- Hg₂Zn₅Se₇ [Imm2], Hg-site Sb, 1 out of 4: SG4 substitution energy 1.7 eV
- Ge₂Si [Pmm2], Si-site P (site 1 of 4), 1 out of 16: MS-PBEl (remark: doubtful: it includes the strain energy of another functional's geometry) substitution energy 0.6 eV
- chalcopyrite AgGaSe₂, Ag-site Cd, 1 out of 10: DFT-r2SCAN substitution energy 0.3 eV
- CaCuBi₂ [P4/nmm], Bi-site Sb (8-fold site), 1 out of 16: PET-OMat-S (machine-learned potential) substitution energy -0.1 eV
- Ti₂Mo₃Si₄ [P2₁/c], Si-site As (next to 4 Mo, 1 Si and 4 Ti), 1 out of 16: DFT-HSE06 substitution energy 0.6 eV
- CsYZnSe3 [Cmcm], Sb substituting for Se (4-fold site), 1 in 18: r2SCAN+D3(BJ)-ATM (remark: doubtful: it includes the strain energy of another functional's geometry) substitution energy 3.2 eV
- Hf₃Nb₄C₂N₅ [P1], N-site Se (site 3 of 5), 1 out of 10: DFT-r2SCAN (remark: doubtful: two programs disagree under PBEsol) substitution energy 4.4 eV
- θ-TaN [P-6m2], P substituting for N, 1 in 18: DFT-HSE06 (remark: doubtful: it includes the strain energy of another functional's geometry) substitution energy 3.0 eV
- HgCN₂ [P2₁/c], C-site As, 1 out of 8: DFT-HSE06 (remark: doubtful: it includes the strain energy of another functional's geometry) substitution energy 3.2 eV
- MoAl5 [P6322], Ti substituting for Al (site 3 of 3), 1 in 30: r2SCAN+SOC (remark: doubtful: it includes the strain energy of another functional's geometry) substitution energy -0.1 eV
- Pd₉NiSn₂ [P4/mmm], Sn-site Pb, 1 out of 4: DFT-r2SCAN (remark: doubtful: it includes the strain energy of another functional's geometry) substitution energy 0.6 eV
- HfZrTa₂Se₈ [Cm], Se-site Br (site 6 of 8), 1 out of 16: r2SCAN+rVV10 substitution energy -0.3 eV
- ThOPo [P4/nmm], Po-site Bi, 1 out of 8: PET-MAD-S 1.6 (machine-learned potential) substitution energy 1.7 eV
- Mg₁₄MnBi [P-6m2], Mg-site Cd (next to 2 Bi and 10 Mg), 1 out of 42: SevenNet-l3i5 (machine-learned potential) substitution energy -0.1 eV
- H4Pb2CuO4Cl2 [P4mm], Br substituting for Cl (1-fold site), 1 in 4: DFT-r2SCAN substitution energy 0.4 eV
- Ga₄PSb₃ [R3m], Ga-site Mg (site 1 of 4), 1 out of 16: DFT (LDA) (remark: doubtful: it includes the strain energy of another functional's geometry) substitution energy 0.5 eV
- In₂ZrSe₃ [P2₁/m], Se-site As (3-fold site), 1 out of 12: DFT-HSE06 (remark: doubtful: it includes the strain energy of another functional's geometry) substitution energy 1.5 eV
- BeZn₃Se₄ [P-43m], Se-site As, 1 out of 16: DFT-HSE06 (remark: doubtful: it includes the strain energy of another functional's geometry) substitution energy 2.6 eV
- Ga₂AlAs₃ [R3], Al-site Cd (site 2 of 2), 1 out of 4: r2SCAN+D3(BJ)-ATM substitution energy 1.6 eV
- A15 V₃Pt, Pt-site Co, 1 out of 8: AM05 (remark: doubtful: it includes the strain energy of another functional's geometry) substitution energy 1.0 eV
- TaRuCu [I4mm], Ru-site Pt, 1 out of 9: DFT (LDA) (remark: doubtful: it includes the strain energy of another functional's geometry) substitution energy -0.5 eV
- Nb₂Ru₆B [Fm-3m], Nb-site Ta, 1 out of 8: optB86b-vdW (remark: doubtful: it includes the strain energy of another functional's geometry) substitution energy -0.3 eV
- Ta₂NbCN₂ [P3m1], Nb-site Zr, 1 out of 4: DFT-PBEsol substitution energy 0.3 eV
- InGa₃As₄ [Pm], Ga-site Al (site 1 of 3), 1 out of 12: r2SCAN+D3(BJ) substitution energy -0.3 eV